DFT results

SiH2I adsorbed on Si-terminated CoSi2(111) precovered with 3.6 CO per nm², 1.12 nm² cell; rev-vdW-DF2; shortest bond from adsorbate Si to surface Co: 2.28 Å; shortest bond from adsorbate Si to surface Si: 2.70 Å; shortest bond from adsorbate I to surface Si: 2.99 Å; Si-H bond length within the adsorbate: 1.50 Å; Si-I bond length within the adsorbate: 2.61 Å
α-cristobalite SiO2(101) with a single-silanol density of 4.9 nm⁻², reaction Al-O-H* + Sn(NMe2)4 → Al-O-Sn(NMe2)3* + HNMe2 (next cycle's ligand exchange; following O-H* + AlMe3 → O-AlMe2* + CH4 and then O-AlMe2* + H2O → O-AlMe(OH)* + CH4 and then O-AlMe(OH)* + H2O → O-Al(OH)2* + CH4; the grafted Al is bonded to one O and one OH of the surface), 1.63 nm² cell; r²SCAN+rVV10 (remark: not checked against measurements; includes a rearrangement of the surface; the starting surface has a lower form); adsorption energy before reaction (negative if bound): -1.63 eV
initially unpassivated rhodium (100) surface with fluorine adsorbed to an areal density of 3.5 atoms/nm², 1.15 nm² cell; rev-vdW-DF2//r²SCAN+rVV10 (remark: r2SCAN+rVV10 missed its lab check on level shifts); work function: 6.00 eV; change in work function from the unmodified surface: 0.62 eV
cubic GaP, H at an interstitial site paired with a P vacancy, charge 0, C2v symmetry, local vibrational mode: the highest of 3; r2SCAN meta-GGA (remark: the cell may be too small; may depend on the cell's size and k-points; rough, as the stretch pulls hard on its neighbours); harmonic wavenumber: 829 cm-1; harmonic wavenumber (D in place of the defect's H): 598 cm-1